DFT results

We ran DFT-PBEsol on BaZnS₂ in R-3m and found that its ΔEf is -1.2 eV atom⁻¹. When CsInBr₃ in Imm2 (-3% biaxial strain in the (001) plane) is calculated with DFT-PBEsol, the energy relative to the unstrained structure is 5.185 meV atom⁻¹ and the mean biaxial stress (tension positive) is -0.699 GPa. Experimentally, MgSiN2 (Pna21) has a band gap of 5.6 eV (X-ray emission and absorption). We ran optB88-vdW on orthorhombic MgSiN₂ in Pna2₁ and found that its computed band-gap energy is 4.1 eV. When CoPt2Pd in P4/mmm is calculated with DFT-PBEsol, the net magnetic moment μ is 0.7 μ_B/atom.